First-principles data

DFT (r2SCAN) run on triclinic Sn2Hg2AgCu3S4Se4 (P1) finished: energy of mixing from Cu2HgSnS2Se2 and Ag2HgSnS2Se2 in the P1 structure = 7.299 meV/atom
DFT-PBEsol run on CuAg3Hg2Sn2S4Se4 (P1) finished: energy of mixing from Cu2HgSnS2Se2 and Ag2HgSnS2Se2 in the P1 structure = 5.918 meV/atom